Simulation summary

formula & symmetry & system & method & result & expt. \\
\hline
Rb$_{2}$PuF$_{6}$ & R-3m, rhombohedral & - & r2SCAN+rVV10 & G 3 GPa; Young's modulus 8 GPa & - \\
NiAs-type magnesium monosulfide & - & - & DFT (r2SCAN) & G 26 GPa; Young's modulus 70 GPa & - \\
rock-salt HfN & Fm-3m & - & DFT (r2SCAN) & G 164 GPa; Young's modulus 413 GPa & shear modulus 174 GPa (rock salt), Young's modulus 464 GPa (NaCl type) \\
HgPo & P3121 & - & r2SCAN+rVV10 & G 13 GPa; Young's modulus 33 GPa & - \\
BaGa$_{2}$Ge$_{2}$O$_{8}$ & C2/c, monoclinic & - & r2SCAN+rVV10 & G 26 GPa; Young's modulus 69 GPa & - \\
RbZn$_{4}$As$_{3}$ & P4/mmm, tetragonal & - & DFT (r2SCAN) & G 22 GPa; Young's modulus 54 GPa & - \\
Tl4Pb3Se3S2 & R-3m & - & r2SCAN+rVV10 & G 16 GPa; Young's modulus 40 GPa & - \\
CuGaBr$_{4}$ & P-42c, tetragonal & - & DFT (r2SCAN) & G 7 GPa; Young's modulus 19 GPa & - \\
Na$_{3}$CuZn$_{2}$As$_{3}$ & P-62m, hexagonal & - & r2SCAN+rVV10 & G 19 GPa; Young's modulus 50 GPa & - \\
Sc3Ni2CuAl3 & P-6 & - & DFT (r2SCAN) & G 41 GPa & - \\
PbMgGe2O6 & C2/c & - & r2SCAN+rVV10 & G 53 GPa; Young's modulus 137 GPa & - \\
sodium hexafluorobismuthate & R-3, rhombohedral & - & r2SCAN+rVV10 & G 11 GPa; Young's modulus 29 GPa & - \\
monoclinic V$_{6}$C$_{5}$ & C2/m, monoclinic & - & DFT (r2SCAN) & G 185 GPa; Young's modulus 444 GPa & - \\
1T-lithium titanium disulfide & P-3m1, trigonal & without spin polarization & DFT (r2SCAN) & G 52 GPa; Young's modulus 125 GPa & - \\
ZnCr2O2Cl4 & C2/m & - & r2SCAN+rVV10 & G 21 GPa; Young's modulus 52 GPa & - \\
trimanganese silicide & Pm-3n, cubic & without spin polarization & DFT (r2SCAN) & G 120 GPa; Young's modulus 316 GPa & - \\
Os2ZrSi & Fm-3m & no spin & r2SCAN+rVV10 & G 113 GPa; Young's modulus 297 GPa & - \\
Ti$_{4}$FeSi$_{3}$ & I4/mcm, tetragonal & without spin polarization & DFT (r2SCAN) & G 125 GPa; Young's modulus 302 GPa & - \\
Tm$_{2}$Ir$_{3}$PtB$_{4}$ & C2, monoclinic & - & DFT (PBE) & G 54.1 GPa; Young's modulus 148 GPa & - \\
Re$_{2}$OsC & P-3m1, trigonal & - & DFT (r2SCAN) & G 245 GPa; Young's modulus 613 GPa & - \\
AlMoO(PO4)2 & P4/ncc & - & r2SCAN+U & G 35.2 GPa; Young's modulus 78 GPa & - \\
Gd$_{2}$ZnGeO$_{6}$ & P2$_{1}$/c, monoclinic & - & DFT (r2SCAN) & G 78 GPa; Young's modulus 205 GPa & - \\
MnRhSi & Pnma, orthorhombic & - & DFT (r2SCAN) & G 77 GPa; Young's modulus 198 GPa & - \\
ThCl$_{2}$F$_{2}$ & Immm, orthorhombic & - & r2SCAN+rVV10 & G 18 GPa; Young's modulus 46 GPa & - \\
NaAcTi$_{2}$O$_{6}$ & Fm-3m, cubic & - & DFT (r2SCAN) & G 113.6 GPa; Young's modulus 286 GPa & - \\
ErScIr4Si4 & #51 & - & DFT (PBE) & G 54.7 GPa; Young's modulus 150 GPa & - \\
Ca$_{3}$Al$_{4}$B$_{12}$ & I4/mmm, tetragonal & - & DFT (r2SCAN) & G 73 GPa; Young's modulus 182 GPa & - \\
YPd$_{2}$Sn & Fm-3m, cubic & - & DFT (r2SCAN) & G 21 GPa; Young's modulus 59 GPa & - \\
Rb$_{2}$VO$_{2}$(AsO$_{4}$) & P-1, triclinic & - & DFT (r2SCAN) & G 9 GPa; Young's modulus 24 GPa & - \\
YPtAs & F-43m, cubic & - & DFT (r2SCAN) & G 37 GPa; Young's modulus 100 GPa & - \\
LiB$_{6}$S$_{3}$ & C2/m, monoclinic & - & DFT (PBE) & G 61 GPa; Young's modulus 154 GPa & - \\
EuMnB$_{4}$ & Cmmm, orthorhombic & - & DFT (r2SCAN) & G 168 GPa; Young's modulus 375 GPa & - \\